crystal & space group & system & theory & remark & result \\
\hline
Sr2TiRuO6 & Fm-3m & - & PBEsol+DMFT & - & largest persistent d-electron local moment in the paramagnet 1.535 μB; largest instantaneous d-shell moment m$_{inst}$ 1.980 μB \\
rhombohedral Bi$_2$GeMnS$_6$ & R3 & neutral missing S atom (v$_{\mathrm{S}}$) (2-fold site), 30-site supercell & PBEsol+DMFT & not the ground state; doubtful: the cells may differ in a second way, such as a distortion that only some of them made, so their differences needn't come from the stated change & largest persistent d-electron local moment in the paramagnet 4.634 μB; largest instantaneous d-shell moment m$_{inst}$ 4.676 μB \\
tetragonal Al$_4$Ni & I4/mmm & (110) facet, 3.9 Å thick film & PBEsol+DMFT & - & largest persistent d-electron local moment in the paramagnet 0.037 μB; largest instantaneous d-shell moment m$_{inst}$ 0.927 μB; quasiparticle mass enhancement 1.048 \\
cubic AlCoRuTa & F$\bar{4}$3m & - & PBEsol+DMFT & - & largest persistent d-electron local moment in the paramagnet 0.527 μB; largest instantaneous d-shell moment m$_{inst}$ 1.470 μB \\